First-principles data

PBE gives MgAg2Zn in Fm-3m a formation enthalpy of -0.17 eV atom⁻¹.
r2SCAN gives Mn2Be4As2Te3 in I-4m2 a mean atomic volume of 20.5 Å³/atom.